Simulation summary

| Formula | Space group | System | Theory | Remark | Result |
|---|---|---|---|---|---|
| diamond-cubic Ge | Fd-3m | Mo on Ge's site, neutral, 2 unpaired electrons, 1e20 defects/cm³ | PBEsol (partly with r²SCAN force constants) + T-matrix and Boltzmann transport | the same calculation in r2SCAN missed its lab check; leaves out scattering by the defect's spin or reorientation; from a small supercell, whose images affect the defect strongly; the host's gap nearly or wholly closes in this functional | average mass-only phonon-defect scattering rate at 0.5 THz 0.0015 ns⁻¹; average mass-only phonon-defect scattering rate at 1 THz 0.030 ns⁻¹; average mass-only phonon-defect scattering rate at 1.5 THz 0.33 ns⁻¹; average mass-only phonon-defect scattering rate at 2 THz 2.7 ns⁻¹; average mass-only phonon-defect scattering rate at 3 THz 2.6 ns⁻¹; average mass-only phonon-defect scattering rate at 4 THz 0.82 ns⁻¹ |
| β-Ga2O3 | C2/m | Ti on Ga's site, octahedral Ga site, charge +1, no free-carrier scattering, 1e20 defects/cm³ | PBEsol (partly with r²SCAN force constants) + T-matrix and Boltzmann transport | the same calculation in r2SCAN missed its lab check on dopants that give free carriers; the change in the bonds probably reaches beyond the atoms calculated; the longest shear waves are probably too slow | average mass-only phonon-defect scattering rate at 1 THz 0.0089 ns⁻¹ |
| 4H-SiC | - | Al incorporated on the C sublattice, polytype 4H, site C_h, q = -1, N_def = 1E20 cm^-3, carrier scattering excluded | PBEsol (partly with r²SCAN force constants) + T-matrix and Boltzmann transport | the same calculation in r2SCAN missed its lab check on dopants that give free carriers; from a small supercell, whose images affect the defect strongly | average mass-only phonon-defect scattering rate at 2 THz 0.024 ns⁻¹; average mass-only phonon-defect scattering rate at 3 THz 0.13 ns⁻¹; average mass-only phonon-defect scattering rate at 4 THz 0.45 ns⁻¹; average mass-only phonon-defect scattering rate at 6 THz 3.3 ns⁻¹; average mass-only phonon-defect scattering rate at 8 THz 18 ns⁻¹; average mass-only phonon-defect scattering rate at 12 THz 9.8 ns⁻¹ |
| zinc-blende GaP | F-43m | O on P's site, charge -1, no free-carrier scattering, 1e20 defects/cm³ | HSE06 (partly with r²SCAN force constants) + T-matrix and Boltzmann transport | the same calculation in r2SCAN missed its lab check on dopants that give free carriers; from a small supercell, whose images affect the defect strongly | average mass-only phonon-defect scattering rate at 0.5 THz 0.00040 ns⁻¹; average mass-only phonon-defect scattering rate at 1 THz 0.0067 ns⁻¹; average mass-only phonon-defect scattering rate at 1.5 THz 0.038 ns⁻¹; average mass-only phonon-defect scattering rate at 2 THz 0.14 ns⁻¹; average mass-only phonon-defect scattering rate at 3 THz 1.4 ns⁻¹ |